[TASK] interstitial Fe near the Si(001)/Si4O5N2 interface, 0.2 Å into the Si from interface 2, bonded to 1 N + 4 Si at charge +2, bonded to 1 N + 5 Si at charge -1 (remark: one site in one model; one charge is only metastable; includes a wider rearrangement of the stack; not converged with the cell's size): (+2/+1) charge transition level above the Si VBM = -1.19 eV, (0/-1) charge transition level above the Si VBM = 1.26 eV
[HSE] an O vacancy near the interface of SiO2 on Si(111), 2.4 Å into the amorphous SiO2 from interface 1, at a site bonded to 2 Si (remark: one site in one model; one charge is only metastable; the carrier is trapped on other atoms nearby; its rebonding leaves an atom further out short of a bond; this method missed its lab check): (+1/0) charge transition level above the Si VBM = -0.74 eV, trap level depth Ec − Et for the +1/0 transition, relative to Ec of silicon = 1.87 eV, Et − Ev (+1/0), a-SiO2 = 2.79 eV, EC − Et (+1/0, a-SiO2) = 4.68 eV
[TASK] complex of hydrogen with silicon-site nitrogen close to where HfO2 meets (001)-oriented Si, 1.8 Å into the Si from interface 1, the upper (001) face of Si against HfO2 (remark: one site in one model; a metastable level in HSE06; the passivant doesn't stay bonded at the defect; includes a wider rearrangement of the stack; its depth differs with its charge; the same calculation in HSE06 missed its lab check): (-1/-2) charge transition level above the Si VBM = 0.02 eV
[TASK] H interstitial near the interfaces of a HfO2/SiO2/Si(001) gate stack, 1.3 Å into the amorphous SiO2 from interface 1, the upper (001) face of Si against SiO2, bonded to 1 Si at charge +1, bonded to 1 Si at charge -1 (remark: one site in one model; one charge is only metastable; its rebonding leaves an atom further out short of a bond; the same calculation in HSE06 missed its lab check): (0/-1) charge transition level above the Si VBM = -0.02 eV